crystal & case & functional & remark & NQCC C_Q for ¹⁷O [MHz] \\
\hline
a-InGaZnO4 (cooling rate 270 K/ps) & O atom (bonded to 2 Ga and 2 Zn; 3.79 Å from the defect) at an O vacancy (charge +2; the missing O was bonded to 1 Ga and 2 Zn; nearest metals Ga at 2.0 Å, Ga at 3.0 Å, Zn at 3.0 Å, Zn at 3.0 Å and Ga at 3.1 Å) & LAK on r2SCAN geometries & such values missed their lab check; a learned potential made the glass; includes a lasting rearrangement of the glass & -2.80 \\